{"formula": "cubic ZnPb3Se4", "sg": "No. 221", "xc": "GGA-PBEsol", "ΔEf [eV per atom]": -0.40}